Simulation summary

HfZrO4 in P21/m, (001) surface, 14.3 Å film
functional: revPBE
remark: doubtful: the cells may differ in a second way, such as a distortion that only some of them made, so their differences needn't come from the stated change
computed minimum direct energy gap: 3.575 eV

zinc-blende SiGe in F-43m, (110) surface, 13.9 Å film, hydrogen-capped
functional: r2SCANh
computed minimum direct energy gap: 1.642 eV

ScInN2(11-20) in P3m1, 7.1 Å film
functional: HSEsol
computed minimum direct energy gap: 2.489 eV

MoSSe in P3m1, 2D sheet, 2 layers
functional: rev-vdW-DF2
computed minimum direct energy gap: 1.623 eV